First-principles data

Formula & Space group & Functional & Remark & Magnetic moment [μB/atom] & observed \\
\hline
MgZn₂S₃ & Cmc2₁, #36 & HSE06+D3 & - & 0.00 & - \\
Ag₉Si₂O₈(NO₃) & P1, #1 & r²SCAN & - & 0.00 & - \\
Ba₂MnTiO₆ & R3̄m, #166 & r²SCAN & - & 0.00 & - \\
SrCaAuN & Cmcm, #63 & r²SCAN & - & 0.00 & - \\
NiSi₈As₈S₇ & P1, #1 & r2SCAN+rVV10 & - & 0.00 & - \\
Ni₂MnGa & P4/mmm, #123 & r²SCAN & - & 1.18 & Ni2MnGa (L21, Fm-3m): saturation moment per atom 1.04 μB (spontaneous magnetisation at 4.2 or 5 K) \\
Mo₇Sb₈Se₁₄ & P3, #143 & r²SCAN & - & 0.00 & - \\
spinel Cu₂GeO₄ & I4₁/amd, #141 & HSE06 & - & 0.00 & - \\
K₂Ba₂Te₂O₉ & P6₃/mmc, #194 & r²SCAN & - & 0.00 & - \\
KErTe₂ & R3̄m, #166 & r2SCAN+rVV10 & 4f moments left out & 0.00 & - \\
Cs₂CdBr₄ & Pnma, #62 & r²SCAN & - & 0.00 & - \\
Ba₈Ge₇O₂₁(SO₃) & P1, #1 & HSE06 & - & 0.00 & - \\